First-principles data

* Ru₃Si (Fm3̄m, #225): DFT-r2SCAN volume 13.5 Å³/atom
* MnTiSb₂ (P3̄m1, #164), moments aligned ↑↑↓: DFT (LDA) theoretical band gap 0.00 eV
* Ga₃Al₂As₅ (I4̄m2, #119), [100] axis strained uniaxially by -1.5%: DFT-HSE06 (remark: doubtful: the k-mesh, or the interpolation on it, may be too coarse) theoretical smallest direct gap 1.873 eV; vs measured: Al0.40Ga0.60As (alloy, F-43m): band gap = 1.92 eV (film, 296 K, band-edge photoluminescence peak energy, composition by AES)
* B20 PtAl (P213), +1.5% uniaxial strain along [110]: MEAM (force field) volume 14.6 Å³/atom
* MnTeS2 (R-3m): DFT-r2SCAN (remark: doubtful) orbital moment of the most magnetic element 0.004 μB
* MgGe6 (Cmcm): DFT-HSE06 (remark: doubtful: it relaxed to a cell whose proportions differ from the given one's by over 8%) theoretical band gap 0.00 eV
* Cu2ZnO4 (I41/a), +2.4% biaxial strain in the (001) plane: DFT-PBEsol energy relative to the unstrained cell 7.614 meV/atom, mean in-plane stress, positive in tension 4.969 GPa
* CaRhF₆ (R3̄m, #166): DFT-r2SCAN density 4.383 g/cm³, mean distance to the nearest neighbour 1.992 Å, lattice constant a 7.003 Å, lattice constant c 6.875 Å, mean distance from the Ca site to its 12 nearest neighbours 2.623 Å
* MnAu₂In (Pmmm, #47): MACE-MPA-0 (machine-learned potential) volume 18.5 Å³/atom
* BaFePtP₂ (F222, #22): optB88-vdW net moment 0.00 μB/atom
* CaZnSi (P-6m2): MACE-MPA-0 (machine-learned potential) energy of formation -0.43 eV/atom
* Y₂Pt₃PdCd₂ (P3m1, #156): DFT-r2SCAN elastic constant C33 177.1 GPa, elastic constant C44 36.87 GPa, Poisson's ratio (Hill average) 0.355, longitudinal speed of sound in a polycrystal 3.934 km/s, transverse speed of sound in a polycrystal 1.865 km/s, elastic Debye temperature 230.0 K
* Y₂PdZnO₆ (R3̄, #148): DFT-PBEsol elastic constant C33 106.7 GPa, elastic constant C44 33.06 GPa, Poisson's ratio (Hill average) 0.343, longitudinal speed of sound in a polycrystal 5.227 km/s, transverse speed of sound in a polycrystal 2.554 km/s, elastic Debye temperature 377.8 K
* K₂TeCl₄I₂ (I4/mmm, #139): DD-RSH-CAM theoretical smallest direct gap 3.485 eV
* Lu2SbBi (R-3m): DFT-r2SCAN energy of formation -1.07 eV/atom
* C₆H₇NS₃ (P2₁/m, #11): rVV10 (remark: doubtful) hole mass (harmonic mean over directions) 1.527 m_e